Computed values

Within r2SCAN meta-GGA, Rh3Co5 intermetallic (space group Pmm2, No. 25) is found to have a net moment of 1.5 μB/atom.
iron copper silicide (FeCuSi) (space group Cmcm, No. 63) (at a pressure of 16 GPa) was studied in DFT-LDA, where its net moment equals 0.0 μB/atom.
iron gallium oxide (FeGaO4) (space group I4_1md, No. 109) ((001)-plane biaxial strain: -1.6%) was studied in HSE12s, where its net moment equals 0.0 μB/atom.
SrMnIn3 (space group Pm-3m) (+2% uniaxial strain along [001]) was studied in DFT (PBEsol), where its net moment equals 0.0 μB/atom.
WIr2Co (space group Ama2) was studied in BEEF-vdW, where its net moment equals 0.2 μB/atom.
uranium antimonide (USb2) (space group P4/nmm, No. 129) was studied in HSE06 hybrid DFT, where its net moment equals 0.0 μB/atom.
Within DFT (PBEsol), gadolinium manganese silicide (GdMn2Si2) (space group I4/mmm, No. 139) ((001)-plane biaxial strain: +1.6%) is found to have a net moment of 2.1 μB/atom. In the lab, unstrained GdMn2Si2 (ThCr2Si2 type, I4/mmm) shows a saturation moment per atom of 0.874 μB (powder, 4.2 K, at 20 kOe, Faraday method).
Within DFT (PBEsol), Fe13Ge3 (space group Pm-3m) (+1.5% uniaxial strain along [110], other dimensions held) is found to have a net moment of 1.6 μB/atom.